[r2SCAN] Al3CTa5 [P63/mcm]: bare conduction-electron plasma energy E_p = 2.92 eV, lowest principal unscreened plasma frequency = 2.48 eV, lowest bulk plasmon energy = 20.40 eV, opaque-surface solar absorptance α_sol = 44 %, T_vis of a 10 nm film = 20 %, hyperbolic bandwidth = 0.00 eV
[r2SCAN+rVV10] CoPt2Te6 [C2/m]: bare conduction-electron plasma energy E_p = 2.45 eV, lowest principal unscreened plasma frequency = 2.10 eV, lowest bulk plasmon energy = 18.38 eV, opaque-surface solar absorptance α_sol = 53 %, T_vis of a 10 nm film = 25 %, hyperbolic bandwidth = 0.00 eV
[r2SCAN] DyNiSb2 [P4/nmm]: bare conduction-electron plasma energy E_p = 4.28 eV, lowest principal unscreened plasma frequency = 2.59 eV, lowest bulk plasmon energy = 16.26 eV, plasmonic quality factor −ε_1/ε_2 at 633 nm = 0.23, opaque-surface solar absorptance α_sol = 40 %, T_vis of a 10 nm film = 37 %
[r2SCAN] Ga5La2Zn3 [P-4m2]: bare conduction-electron plasma energy E_p = 3.72 eV, lowest principal unscreened plasma frequency = 2.97 eV, lowest bulk plasmon energy = 13.23 eV, plasmonic quality factor −ε_1/ε_2 at 633 nm = 0.16, opaque-surface solar absorptance α_sol = 36 %, T_vis of a 10 nm film = 17 %